{"formula": "4H-SiC", "sg": "P63mc", "case": "interstitial C next to interstitial O, 4H polytype, charge +1, spin 1/2, about Cs symmetry, nucleus: C with 2 C at 1.44 to 1.48 Å and 1 Si at 1.72 Å, part of the defect and with the most spin", "xc": "HSE06", "principal ¹³C hyperfine value (smallest in size) [MHz]": 3.04, "principal ¹³C hyperfine value (middle in size) [MHz]": 4.37, "principal ¹³C hyperfine value (largest in size) [MHz]": 161, "core-polarization part of the isotropic ¹³C hyperfine coupling [MHz]": -61.2}
{"formula": "diamond (carbon)", "case": "magnesium at a substitutional site, charge +1, spin 3/2, about Td symmetry, nucleus: C with 4 C at 1.52 to 1.55 Å, 2.31 Å from the atom with the most spin, mean of 12 alike", "xc": "HSE06", "principal ¹³C hyperfine value (smallest in size) [MHz]": 7.21, "principal ¹³C hyperfine value (middle in size) [MHz]": 7.32, "principal ¹³C hyperfine value (largest in size) [MHz]": 13.1, "core-polarization part of the isotropic ¹³C hyperfine coupling [MHz]": -1.83}